CsGaBrF2 (Imm2); PBEsol+D3(BJ) (remark: doubtful); directional harmonic mean hole mass ⟨1/mh*⟩⁻¹ 6.088 mₑ
CuPt-ordered InGaSb2 (R3m); DFT-r2SCAN; V/N 32.1 Å^3/atom
anatase titanium dioxide, -0.75% strain applied along the [001] axis; rev-vdW-DF2; lowest zone-center optical phonon frequency (negative if imaginary) 122.5 cm^-1
Sb2SSeI2 (P21/m), -2.4% uniaxial strain along [001]; DFT-r2SCAN; me* 0.35 mₑ